First-principles data

We ran SOGGA on orthorhombic ordered ZrSe$_{0.5}$S$_{0.5}$ (Imma) and found that its formation energy from the elements is -1.4 eV per atom.

When In2Al5P3Sb4 (R3m) is calculated with SG4, the formation energy from the elements is -0.1 eV per atom.

We ran DFT (r2SCAN) on tetragonal Sn1 V8 (I4/mmm) and found that its formation energy from the elements is 0.0 eV per atom.

When Mg3SnSTeSe2 (Cm) is calculated with DFT (r2SCAN), the formation energy from the elements is -1.1 eV per atom.

We ran RPA@r2SCAN on tetragonal Ca1 Ge2 N4 Zn1 (I-4) (remark: doubtful: it includes the strain energy of another functional's geometry) and found that its formation energy from the elements is -0.4 eV per atom.

We ran DFT (r2SCAN) on tetragonal Mg2 Na1 P2 Rb1 (P4mm) and found that its formation energy from the elements is -0.7 eV per atom.

When tetragonal Ge1 Hf1 Ti1 (I4/mmm) is calculated with MACE-MPA-0 (machine-learned potential), the formation energy from the elements is -0.7 eV per atom.

We ran DFT (LDA) on rhombohedral Br6 Tl2 Zr1 (R-3) (remark: doubtful: it includes the strain energy of another functional's geometry) and found that its formation energy from the elements is -1.4 eV per atom.

We ran hybrid DFT (HSE06) on monoclinic As1 Nb2 P1 Rh2 (P2$_{1}$/m) and found that its formation energy from the elements is -1.0 eV per atom.

We ran DFT (LDA) on hexagonal Pd1 Si1 Ti1 (P-62m) (remark: doubtful: it includes the strain energy of another functional's geometry) and found that its formation energy from the elements is -0.9 eV per atom.

We ran hybrid DFT (HSE06) on monoclinic Mo1 S3 Ta1 Te1 (P2/m) (remark: doubtful: it includes the strain energy of another functional's geometry) and found that its formation energy from the elements is -0.9 eV per atom.

We ran DFT (LDA) on orthorhombic In2 Mg1 Ru1 (Cmcm) (remark: doubtful: it includes the strain energy of another functional's geometry) and found that its formation energy from the elements is -0.1 eV per atom.

We ran AM05 on monoclinic Ir2 N1 P3 (P2$_{1}$) (remark: doubtful: it includes the strain energy of another functional's geometry) and found that its formation energy from the elements is -0.4 eV per atom.

We ran revTPSS on hexagonal As2 Ba3 Sb1 (P-62m) (remark: doubtful: it includes the strain energy of another functional's geometry) and found that its formation energy from the elements is -1.1 eV per atom.

We ran r2SCAN-L on monoclinic Si5 Sn2 (C2/m) (remark: doubtful: it includes the strain energy of another functional's geometry) and found that its formation energy from the elements is 0.1 eV per atom.

We ran hybrid DFT (HSE06) on NbV3O10 (Pm) and found that its formation energy from the elements is -2.4 eV per atom.